First-principles data

Q: What does DFT (PBEsol) give for PtPdZnGa [P4mm, tetragonal]?
A: The formation energy is -0.58 eV/atom.

Q: What does DFT-LDA give for La2Se2HF [P-6m2, hexagonal] (remark: without LO-TO splitting)?
A: The highest zone-center phonon frequency is 984 cm-1.

Q: What does DFT (PBEsol) give for ordered In0.5Al0.25Ga0.25Se [P1, triclinic] (ε_biax = +1.6% in the (010) plane, all other strains zero)?
A: The hole mass (harmonic mean over directions) is 0.331 m_e, the energy relative to the unstrained cell is 2.468 meV/atom and the mean in-plane stress, positive in tension is 0.976 GPa.

Q: What does rMS-RPBEl give for Sc6CuTeSe [P-62m] (remark: doubtful: it includes the strain energy of another functional's geometry)?
A: The formation energy is -0.67 eV/atom.

Q: What does r2SCAN meta-GGA give for K2AgAuSe2 [C2/m, monoclinic] (in the unit cell of K2AgAuS2)?
A: The mean electron effective mass is 0.39 m_e.

Task: estimate the MS-B86bl result for Ni4AgAl3 [P4/mmm].
Answer: density of states within about 0.2 eV of the Fermi level 0.550 states/eV per atom

Task: estimate the r²SCAN+rVV10 result for CO [F-43m].
Answer: formation energy 2.36 eV/atom

Q: What does HSE12 give for Pb3ZnTe4 [R-3m, rhombohedral] (in the unit cell of Pb3CdTe4)?
A: The theoretical band gap is 0.56 eV.

Task: estimate the DFT (PBEsol) result for SrSc2TiO6 [P4/mmm, tetragonal].
Answer: volume 12.4 Å³/atom

Q: What does r2SCAN meta-GGA give for Rb2TeAt6 [I4/m, tetragonal]?
A: The formation energy is -1.03 eV/atom.

Task: estimate the evGW0@r²SCAN result for HfZr2GeO8 [I4/mmm, tetragonal].
Answer: reflectance at 589 nm 17.65 %, refractive index at 589 nm 2.447, extinction coefficient at 589 nm 0.056, refractive index at 193 nm 2.687 and extinction coefficient at 193 nm 0.649

Task: estimate the r2SCAN meta-GGA result for MgCd3Zn2Se6 [Cm] (-0.5% biaxial strain in the (001) plane).
Answer: hole mass (harmonic mean over directions) 0.369 m_e, energy relative to the unstrained cell 0.359 meV/atom and mean in-plane stress, positive in tension -0.355 GPa

Task: estimate the DFT (PBEsol) result for Co3Pd2Ni3 [P3m1, trigonal].
Answer: volume 11.7 Å³/atom

Q: What does DFT (PBEsol) give for Cu3AgZn2Si2Te8 [C2, monoclinic] ((010) in-plane biaxial strain of -0.5%)?
A: The volume is 26.7 Å³/atom.

Task: estimate the PBE0 result for HfNb2WO10 [P4, tetragonal] (at a pressure of 10 GPa).
Answer: onset of strong absorption (10 per μm) 5.753 eV, reflectance at 589 nm 13.47 %, refractive index at 589 nm 2.159, extinction coefficient at 589 nm 0.000, refractive index at 193 nm 2.987 and extinction coefficient at 193 nm 0.804

Q: What does DFT (PBEsol) give for MnF3 [C2/c, monoclinic] (90° spiral magnetic order)?
A: The mean distance to the nearest neighbour is 1.910 Å.

Task: estimate the r²SCAN+D3(BJ) result for CF4 [Cmc21, orthorhombic] (at a pressure of 3 GPa).
Answer: theoretical smallest direct gap 10.79 eV

Q: What does HSE06 hybrid DFT give for ordered PbCd3Se3.5S0.5 [Cm, monoclinic] (in the unit cell of Pb2Sn6Se7S)?
A: The mean distance to the nearest neighbour is 2.658 Å and the mean distance from the Cd site to its first shell of neighbours is 2.834 Å.

Q: What does HSE06 hybrid DFT give for SrCaPd2Al6 [Amm2]?
A: The volume is 20.3 Å³/atom.

Q: What does r²SCAN+rVV10 give for LiNbO3-type MgTiO3 [R3c, rhombohedral] ((0001) in-plane biaxial strain of -2%)?
A: The mean electron effective mass is 1.83 m_e.

Q: What does HSE06 hybrid DFT give for Y3CuSe6 [P-1, triclinic] (+3% [001] uniaxial strain, lateral dimensions fixed) (remark: doubtful)?
A: The theoretical smallest direct gap is 0.470 eV.

Q: What does DFT (PBEsol) give for VMnIrRh [Pmmm, orthorhombic] (remark: doubtful)?
A: The orbital moment of the most magnetic element is 0.036 μB.

Task: estimate the r2SCAN meta-GGA result for Pd2AgCu3 [I4/mmm, tetragonal] (I4/mmm configuration, 67% heteroatomic pairs).
Answer: formation energy -0.08 eV/atom

Task: estimate the HSE06+D3(BJ) result for C22H2F10O2Se3 [P-1, triclinic] (remark: doubtful: the cell isn't fully relaxed; without LO-TO splitting).
Answer: highest zone-center phonon frequency 3240 cm-1

Task: estimate the SOGGA11 result for CuAuSn [R-3m, rhombohedral].
Answer: volume 19.8 Å³/atom

Q: What does r2SCAN meta-GGA give for ordered Mg0.5Zn0.5S0.875Se0.125 [P3m1, trigonal]?
A: The formation energy is -1.27 eV/atom.

Q: What does B3PW91 give for double perovskite La2FeCoO6 [R-3, rhombohedral] (uniaxial strain ∥ [0001]: -0.75%)?
A: The largest spin moment on one atom is 4.071 μB.

Q: What does HSE06 hybrid DFT give for CdZr3Se [Cmcm, orthorhombic]?
A: The density of states within about 0.2 eV of the Fermi level is 0.536 states/eV per atom.

Q: What does DFT-LDA give for Sc6Ru4FeCo [P4/mmm, tetragonal] (uniaxial strain ∥ [100]: +3%)?
A: The density of states within about 0.4 eV of the Fermi level is 0.923 states/eV per atom, the spin polarisation near the Fermi level is -21.36 % and the largest spin moment on one atom is 1.495 μB.

Q: What does rVV10 give for TaNb2Se6H3 [Cc, monoclinic]?
A: The bulk modulus is 53 GPa.

Task: estimate the PBE0 result for NiTa2O6 [P42/mnm, tetragonal].
Answer: theoretical band gap 5.05 eV

Q: What does HSE06 hybrid DFT give for SrCd4O5 [C2/m, monoclinic]?
A: The theoretical band gap is 1.69 eV.